r2SCAN meta-GGA gives a (301)-oriented tetragonal NiPt8 surface [I4/mmm] a work function Φ of 5.54 eV.
r2SCAN meta-GGA gives the (111) surface of Ni5Pt [Cmmm] a work function Φ of 4.51 eV.
r2SCAN meta-GGA predicts that a (112)-oriented tetragonal Fe3Pt4Ga surface [P4/mmm] has a work function Φ of 4.90 eV.
r²SCAN+rVV10 gives the (10-10) surface of Zr2InN [P63/mmc] a work function Φ of 3.76 eV.
r2SCAN meta-GGA gives the (112) surface of Nb3Mo [P4/mmm] a work function Φ of 3.74 eV.
r2SCAN meta-GGA gives the (111) surface of Hf2ZrSi2 [P4/mbm] a work function Φ of 4.15 eV.
r2SCAN meta-GGA predicts that a (103)-oriented tetragonal ThW2Si2C surface [P4/mmm] has a work function Φ of 3.78 eV.
r²SCAN+rVV10 gives the (001) surface of Zr2SiAsSe2 [P-4m2] a work function Φ of 4.70 eV.
r2SCAN meta-GGA predicts that a (10-11)-oriented hexagonal Mo4N3 surface [P63/mmc] has a work function Φ of 4.75 eV.
r²SCAN+rVV10 gives the (001) surface of YAgBi2 [P4/nmm] a work function Φ of 4.45 eV.
r2SCAN meta-GGA predicts that a (131)-oriented monoclinic Zr5Se2S4 surface [C2/m] has a work function Φ of 3.33 eV.
r2SCAN meta-GGA gives the (331) surface of TiW [Fd-3m] a work function Φ of 4.05 eV.
r2SCAN meta-GGA predicts that a (100)-oriented monoclinic Zr5Mo surface [C2/m] has a work function Φ of 3.17 eV.
r2SCAN meta-GGA predicts that a (110)-oriented Heusler LiNi2Ge surface (without spin polarization) has a work function Φ of 4.05 eV.
r²SCAN+rVV10 gives a (101)-oriented tetragonal YbAgS2 surface [I41/amd] a work function Φ of 5.53 eV.
r2SCAN meta-GGA predicts that a (023)-oriented orthorhombic Zr3NiN surface [Cmcm] (without spin polarization) has a work function Φ of 4.00 eV.